Computed values

PBEsol predicts that alpha-Ti (P63/mmc) (+4.5% shear strain between [0001] and [11-20]) (remark: doubtful: the average over energy may be far from the value at the Fermi level itself, and can even change the other way) has a density of states within about 0.2 eV of the Fermi energy of 1.144 states/eV per atom.